Compound  Space group  System  Functional  Remark  Formation enthalpy [eV]
K2Sc2Bi2Se  I4/mmm  neutral Se vacancy, 35-atom cell, from the pure elements  r2SCAN meta-GGA  -  3.72
Al7P2As5  Imm2  neutral P-on-As antisite (PAs) (site 1 of 3), 28-atom cell, from the pure elements  r2SCAN meta-GGA  -  -0.22
Rb3AlF6  I4/m  neutral Cu at an interstitial site (Cu_i), 30-atom cell, from the pure elements  r2SCAN meta-GGA  doubtful: it includes the strain energy of another functional's geometry  4.53
Ac2NOCl  P3m1  neutral interstitial N (N_i), 30-atom cell, from the pure elements  GAM  doubtful: it includes the strain energy of another functional's geometry  1.76
HfSiC2  P3m1  neutral C vacancy (site 3 of 8), 48-atom cell, from the pure elements  r2SCAN+SOC  doubtful: it includes the strain energy of another functional's geometry  3.46
Ba8IrO2  P-1  neutral Ba vacancy defect (VBa) (4-fold site), 33-atom cell, from the pure elements  r2SCAN meta-GGA  -  1.14
ZrCu4Al8  Immm  neutral Cu vacancy, 26-atom cell, from the pure elements  r2SCAN+SOC  doubtful: it includes the strain energy of another functional's geometry  0.84
Zr5Ru  P4/mmm  neutral Zr vacancy defect (VZr) (site 2 of 3), 24-atom cell, Zr-rich  r2SCAN meta-GGA  -  3.18